## NO₂PF₆ (space group Cmmm, #65)
HSE06+D3 results
E_form: -1.89 eV/atom

## IrIn₁₅La₁₅TlO₄₈ (space group P1, #1)
r2SCANh results
E_form: -2.68 eV/atom

## V₅O₂₀P₃ (space group P4/n, #85)
hybrid DFT (HSE06) results
E_form: -2.34 eV/atom

## Re₂Ca₂NaCsO₁₀ (space group P2₁/m, #11)
DFT (r2SCAN) results
E_form: -2.32 eV/atom